compound & symmetry & system & theory & remark & result & experiment \\
\hline
orthorhombic Cd2S2Se3Zn3 & Imm2, No. 44 & - & B3LYP & - & calculated minimum direct band gap 2.047 eV & - \\
orthorhombic AsBiSe5Sn2 & Cmc2_1, No. 36 & in the Sn2BiSbSe5 lattice & DFT-HSE06 & - & calculated minimum direct band gap 0.606 eV & - \\
Pd7Cd & Fm-3m & +1.2% biaxial strain in the (110) plane & GFN1-xTB (tight binding) & - & strain energy 1.664 meV per atom; average in-plane stress (tensile positive) 1.466 GPa & - \\
monoclinic Al2Te5 & C2/m, No. 12 & - & DFT-PBEsol & - & volume 30 Å³/atom & - \\
monoclinic CoPdRhY4 & P2/m, No. 10 & - & vdW-DF-cx & doubtful: it includes the strain energy of another functional's geometry & formation energy -0.5 eV per atom & - \\
orthorhombic AlAsGa4P4 & Imm2, No. 44 & - & DFT-r2SCAN & - & harmonic mean of the directional hole effective masses 0.255 m_0 & - \\
orthorhombic CuNi & Pmma, No. 51 & - & DFT-r2SCAN & - & D(E) averaged from about 0.2 eV below to about 0.2 eV above EF 1.105 states/eV per atom; Hill-averaged shear modulus GH 68.82 GPa; Young's modulus (Voigt–Reuss–Hill average) 184.7 GPa; ν (Hill average) 0.342; longitudinal sound speed in the polycrystalline material 5.540 km/s; transverse sound velocity vt of the polycrystalline aggregate 2.717 km/s & Cu0.5Ni0.5 (alloy, Fm-3m): Young's modulus 200 GPa (film, homogeneous annealed foil, (111) texture, in-plane, microtensile test) \\
MgLaNi4 & F-43m & - & DFT-PBEsol & - & D(E) averaged from about 0.2 eV below to about 0.2 eV above EF 0.976 states/eV per atom & - \\
trigonal BaCo2F6 & P-31m, No. 162 & - & DFT-HSE06 & - & maximum local spin moment 2.641 μB; median of the optical transition energies 16.60 eV & - \\
Zr3Te & I-4 & - & PET-OMAD-S (machine-learned potential) & - & Hill-averaged shear modulus GH 50.07 GPa; Young's modulus (Voigt–Reuss–Hill average) 130.4 GPa; elastic tensor component C11 173.3 GPa; elastic tensor component C12 89.64 GPa; elastic tensor component C13 68.77 GPa; elastic tensor component C33 188.1 GPa & - \\
orthorhombic Ge2Pd5Sr & Immm, No. 71 & at 12 GPa & DFT-r2SCAN & - & D(E) averaged from about 0.2 eV below to about 0.2 eV above EF 0.357 states/eV per atom & - \\
CaLaPd2Si4 & Amm2 & - & DFT-PBEsol & - & minimum optical phonon frequency ω_min at the Γ point (imaginary modes negative) 77.24 1/cm & - \\
monoclinic Co2Fe13 & C2/m, No. 12 & - & SOGGA11 & - & D(E) averaged from about 0.4 eV below to about 0.4 eV above EF 0.963 states/eV per atom; spin polarization near EF 17.97 %; maximum local spin moment 2.463 μB & - \\
tetragonal HfNi4S4 & I-42m, No. 121 & (110)-plane biaxial strain: -0.5% & PBEsol+DMFT & - & maximum long-time d-shell magnetic moment in the paramagnetic phase 0.484 μB; largest instantaneous d-electron local moment 1.055 μB; quasiparticle mass enhancement 2.703 & - \\
trigonal Pb5S5SnTe & P3m1, No. 156 & - & DFT (LDA) & - & D(E) averaged from about 0.4 eV below to about 0.4 eV above EF 0.095 states/eV per atom & - \\
rhombohedral Sb2Se2Te & R-3m, No. 166 & +2% strain along [11-20], no Poisson relaxation & HSE06+D3 & - & calculated energy band gap 0.8 eV & - \\